We ran HSE06 on the Al_Si defect near the interface of SiO$_2$ with the polar faces of Al$_{0.25}$Ga$_{0.75}$N (SiO$_2$/Al$_{0.25}$Ga$_{0.75}$N interface #2 (N-polar, (000$\bar{1}$)), 1.3 Å on the amorphous SiO$_2$ side, bonded to 1N+3O) (remark: one site in one model; involves a charge at which the stack's own anions bond to each other; this method missed its lab check) and found that its defect transition level (+1/0) above E$_V$ of Al$_{0.25}$Ga$_{0.75}$N is 0.77 eV, its thermodynamic transition level (+1/0), energy below the conduction band edge of Al$_{0.25}$Ga$_{0.75}$N is 2.95 eV, its Fermi level above the amorphous SiO$_2$ VBM at which charge states +1 and 0 have equal formation energy is 1.63 eV and its E$_C$ − E$_t$ (+1/0, a-SiO$_2$) is 5.85 eV.
We ran r2SCAN on Si on Ga's site with added H near the interface of Si3N4 on the polar faces of Al0.25Ga0.75N (site in Al$_{0.25}$Ga$_{0.75}$N, distance to interface 1 = 3.2 Å, Al$_{0.25}$Ga$_{0.75}$N(0001) metal face next to Si$_3$N$_4$) (remark: one site in one model; the passivant doesn't stay bonded at the defect; its depth differs with its charge; the same calculation in HSE06 missed its lab check) and found that its defect transition level (+2/+1) above E$_V$ of Al$_{0.25}$Ga$_{0.75}$N is 2.07 eV and its defect transition level (+1/0) above E$_V$ of Al$_{0.25}$Ga$_{0.75}$N is 2.22 eV.